{"formula": "KFe2As2", "sg": "I4/mmm", "case": "Pt substituting for Fe (PtFe), substitution level 1/10", "xc": "SevenNet-0 (machine-learned potential)", "substitution energy [eV]": -0.61}
{"formula": "ordered In0.25Ga0.75Se", "sg": "P3m1", "case": "P substituting for Se (PSe) (site 4 of 4), substitution level 1/16", "xc": "rev-vdW-DF2", "substitution energy [eV]": 1.18}
{"formula": "CdSn2O3", "sg": "C2/m", "case": "F substituting for O (FO) (next to 1 Cd and 3 Sn), substitution level 1/18", "xc": "PBEsol+D3(BJ)", "remark": "doubtful: it includes the strain energy of another functional's geometry", "substitution energy [eV]": 0.00}
{"formula": "GaAlNAs", "sg": "R3m", "case": "Pb substituting for Ga, 1 in 7", "xc": "PET-OMat-S (machine-learned potential)", "substitution energy [eV]": 2.65}
{"formula": "SrNb3O6", "sg": "R3m", "case": "Ba substituting for Sr (BaSr), substitution level 1/7", "xc": "PET-OMAD-S (machine-learned potential)", "substitution energy [eV]": 0.39}
{"formula": "WMoSe2Te2", "sg": "P-6m2", "case": "Ta substituting for W, 1 in 4", "xc": "DFT (LDA)", "remark": "doubtful: it includes the strain energy of another functional's geometry", "substitution energy [eV]": -0.98}
{"formula": "SrIn2P2", "sg": "P63/mmc", "case": "La substituting for Sr (LaSr), substitution level 1/6", "xc": "PBE+D3(BJ)", "remark": "doubtful: it includes the strain energy of another functional's geometry", "substitution energy [eV]": 0.54}
{"formula": "GeSn2N4", "sg": "Pm", "case": "C substituting for N (site 8 of 8), 1 in 16", "xc": "PET-OMat-S (machine-learned potential)", "substitution energy [eV]": 2.69}